First-principles data

Crystal  Space group  System  Theory  Remark  Result  lab value
GeSi₃  Fmm2  -1.5% strain along the [001] axis, no transverse cell relaxation  GFN1-xTB (tight binding)  -  energy relative to the unstrained cell 1.878 meV/atom; uniaxial stress, positive in tension -1.699 GPa  -
TaWMo2Se8  Pmm2  -  LDA  -  density of states within about 0.4 eV of the Fermi level 0.249 states/eV per atom  -
TiWO5  Pmn21  +1% biaxial strain in the (001) plane  PBEsol  -  lattice constant a 3.829 Å; lattice constant b 3.890 Å; lattice constant c 12.46 Å; density 5.577 g/cm³; mean distance to the nearest neighbour 1.811 Å; shortest distance from O to its first shell of neighbours 1.697 Å  -
cobalt platinum nickel germanide (Co₂PtNiGe₈)  C2/m  -0.8% (001) biaxial strain  r2SCAN  -  calculated band gap 0.00 eV  -
NiAl₂ intermetallic  Fm-3m  -  r2SCAN  -  lowest optical phonon at the zone centre (negative if imaginary) 279.9 cm⁻¹  -
CoSb₆S₂  P-62m  -  PET-OMat-S (machine-learned potential)  -  formation energy 0.23 eV per atom  -
β-Ge₃N₄  -  -  PBE  -  formation energy 0.02 eV per atom  Ge3N4 (phase not stated): formation enthalpy = -15.1 kcal/mol (298 K)
PtZn intermetallic  P6₃/mmc  with the lattice vectors of PtSn  PBE  -  mean Fermi velocity 4.750 10⁵ m/s  -
SnSi2O6  C2/c  +1% biaxial strain in the (100) plane, other dimensions held  PBEsol  -  calculated band gap 3.13 eV  -
magnesium manganese oxide (MgMnO₂)  R-3m  -  PET-OMat-S (machine-learned potential)  not the ground state  volume 10.6 Å³ per atom  -
Al2GaP3  Cc  +1.5% biaxial strain in the (001) plane  PBEsol  -  energy relative to the unstrained cell 5.158 meV/atom; mean in-plane stress, positive in tension 2.718 GPa  -
HfSi₂N₄  R3m  -  GFN1-xTB (tight binding)  -  electron effective mass 2.78 electron masses  -
indium aluminum antimonide (InAl₅Sb₆)  Pmm2  -  PBE  -  hole mass (harmonic mean over directions) 0.175 m_e  -
tin bismuth niobium oxide (Sn₂BiNbO₆)  P4/mmm  -  PBE  -  volume 15.4 Å³ per atom  -
B1 CsF  -  -  PBEsol  -  calculated smallest direct gap 5.421 eV  -
lanthanum ruthenium aluminum oxide (La₂RuAlO₆)  P4/mmm  -  SevenNet-0 (machine-learned potential)  -  bulk modulus 192 GPa  -